LiCuAl2Se2S2 (P-4), 2 + 2 superlattice by HSE06 → formation energy -1.10 eV/atom
Ba4CuAuAs2 (P4/nmm), 2 + 2 superlattice by PBEsol (remark: doubtful) → electron effective mass 0.12 m0
HfTiTe4 (P2/m) by r2SCAN+D3(BJ) → average distance from Hf to its 6 nearest neighbors 2.854 Å
Ca2 Co2 Si1 Sn1 (P2₁/m), m/n superlattice, m = 2, n = 2 by MACE-MPA-0 (machine-learned potential) → incompressibility 55 GPa